DFT results

| formula | symmetry | case | functional | remark | result |
|---|---|---|---|---|---|
| C2 N1 V3 | Immm | biaxially strained by +0.5% in the (001) plane | MACE-MPA-0 (machine-learned potential) | - | strain energy 0.821 meV per atom; ⟨σ_∥⟩ (tension positive) 2.931 GPa |
| MnP-type NiSi | - | biaxially strained by +2% in the (100) plane | MS-PBEl | doubtful | strain energy 7.506 meV per atom |
| Al2 In3 N8 Sc3 | P2/m | -3% uniaxial strain parallel to [010] | DFT-PBEsol | - | strain energy 11.05 meV per atom; stress along the uniaxial loading direction (positive for tension) -11.01 GPa |
| Al1 Ga2 N3 | I-4m2 | -0.8% uniaxial strain parallel to [110] | DFT-r2SCAN | - | strain energy 0.442 meV per atom; stress along the uniaxial loading direction (positive for tension) -1.458 GPa |
| alpha-PbO2-type SnO2 | Pbcn | +1.6% biaxial strain in the (001) plane | DFT (LDA) | - | strain energy 5.817 meV per atom; ⟨σ_∥⟩ (tension positive) 4.946 GPa |
| 2H-AgAlO2 | - | +0.75% uniaxial strain parallel to [1-100] | DFT-PBEsol | - | strain energy 0.441 meV per atom; stress along the uniaxial loading direction (positive for tension) 1.999 GPa |
| Ga4 P4 S1 Zn1 | R3m | (11-20)-plane biaxial strain: +1.5%, cell clamped out of plane | DFT-PBEsol | - | strain energy 5.515 meV per atom; ⟨σ_∥⟩ (tension positive) 2.856 GPa |
| As1 S3 Zn1 | C2/m | biaxially strained by +1.5% in the (001) plane | r2SCAN+D3(BJ) | - | strain energy 4.316 meV per atom; ⟨σ_∥⟩ (tension positive) 2.177 GPa |
| antifluorite K2Te | - | +4.5% strain along [001], no Poisson relaxation | WC | - | strain energy 6.877 meV per atom; stress along the uniaxial loading direction (positive for tension) 1.083 GPa |
| Ca1 Cd2 Cs2 S4 | C2/m | -2.4% uniaxial strain parallel to [100] | MACE-MPA-0 (machine-learned potential) | - | strain energy 2.069 meV per atom; stress along the uniaxial loading direction (positive for tension) -0.910 GPa |
| wurtzite GaAs | P63mc | +1.5% biaxial strain in the (11-20) plane | PET-OMAD-S+D3(BJ) (machine-learned potential) | - | strain energy 4.445 meV per atom; ⟨σ_∥⟩ (tension positive) 2.113 GPa |
| Au1 Co1 Cu1 | P3m1 | (11-20)-plane biaxial strain: +3%, cell clamped out of plane | MACE-MPA-0 (machine-learned potential) | - | strain energy 22.57 meV per atom; ⟨σ_∥⟩ (tension positive) 7.909 GPa |
| In1 Pd3 | Pm-3m | -0.8% uniaxial strain parallel to [110] | SevenNet-0 (machine-learned potential) | - | strain energy 0.363 meV per atom; stress along the uniaxial loading direction (positive for tension) -0.902 GPa |
| Cs2 Ge1 Hg1 Se4 | I-42m | -2.4% uniaxial strain parallel to [110] | DFT (LDA) | - | strain energy 0.937 meV per atom; stress along the uniaxial loading direction (positive for tension) -0.402 GPa |
| Lu2 O2 Te1 | P-3m1 | biaxially strained by +0.5% in the (10-10) plane | PET-OMat-S (machine-learned potential) | - | strain energy 0.657 meV per atom; ⟨σ_∥⟩ (tension positive) 1.106 GPa |
| Ge1 S4 Sn1 | I-4 | biaxially strained by +4.5% in the (100) plane | DFT-r2SCAN | - | strain energy 14.69 meV per atom; ⟨σ_∥⟩ (tension positive) 1.857 GPa |
| AlB4N5 | Imm2 | +1% biaxial strain in the (001) plane | GFN1-xTB (tight binding) | - | strain energy 2.465 meV per atom; ⟨σ_∥⟩ (tension positive) 5.654 GPa |
| Cs1 F6 I1 | R-3 | (10-10)-plane biaxial strain: +2%, cell clamped out of plane | DFT-r2SCAN | - | strain energy 1.415 meV per atom; ⟨σ_∥⟩ (tension positive) 0.551 GPa |
| O4 Si1 Sn1 | Cmmm | -1% uniaxial strain parallel to [001] | SCAN | - | strain energy 1.311 meV per atom; stress along the uniaxial loading direction (positive for tension) -4.146 GPa |
| F4 Pd1 | Fdd2 | biaxially strained by +1.6% in the (001) plane | DFT-r2SCAN | - | strain energy 1.904 meV per atom; ⟨σ_∥⟩ (tension positive) 1.538 GPa |
| MgHg2S3 | Cc | +2.4% uniaxial strain along [010] | DFT-r2SCAN | - | strain energy 2.077 meV per atom; stress along the uniaxial loading direction (positive for tension) 1.127 GPa |
| As1 B2 P1 | Pmc21 | biaxially strained by -1.2% in the (001) plane | DFT-r2SCAN | - | strain energy 5.104 meV per atom; ⟨σ_∥⟩ (tension positive) -5.533 GPa |
| Cs1 S2 Sc1 | P63/mmc | -4.5% strain along [1-100], no Poisson relaxation | rVV10 | - | strain energy 15.20 meV per atom; stress along the uniaxial loading direction (positive for tension) -4.295 GPa |
| Mg1 O2 Zn1 | P4/mmm | +1% uniaxial strain parallel to [110] | SCAN+rVV10 | - | strain energy 0.635 meV per atom; stress along the uniaxial loading direction (positive for tension) 2.209 GPa |